Computed values

harmonic transition-state theory on optB88-vdW//rev-vdW-DF2 run on reaction Ru(CH2CHCH2)2(cod)* → Ru(CH2CHCH2)(cod)* + CH2CHCH2* on Ru(0001) precovered with 7.5 CO per nm², 1.59 nm² cell, cod: 1,5-cyclooctadiene (remark: the same calculation in rev-vdW-DF2 missed its lab check on clean surfaces' barriers; the barrier may be too high, as the path starts above the reactants' lowest state; the saddle has no imaginary mode on a rigid slab; a lower path may have been missed; the saddle is mainly another motion than the bond's breaking; may be too fast, as any rise to the separated fragments isn't counted) finished: log10 of the forward rate coefficient in s⁻¹ at 200 °C = 5.6, log10 of the forward rate coefficient in s⁻¹ at 300 °C = 6.9, log10 of the forward rate coefficient in s⁻¹ at 400 °C = 7.8
harmonic transition-state theory on optB88-vdW//rev-vdW-DF2 run on dissociation of Ir(cyclo[C(CH₂)CHCHCHCH])(CHD)* into Ir(CHD)* and cyclo[C(CH₂)CHCHCHCH]* on the Ir(100) surface, chd: 1,3-cyclohexadiene (remark: the same calculation in rev-vdW-DF2 missed its lab check on barriers; an adsorbate's ring lies on the surface, and has nearly left its metal; the barrier may be far too high, as the path may not begin at the reactant's lowest pose) finished: log10 of the forward rate coefficient in s⁻¹ at 200 °C = -0.8, log10 of the forward rate coefficient in s⁻¹ at 300 °C = 1.5, log10 of the forward rate coefficient in s⁻¹ at 400 °C = 3.1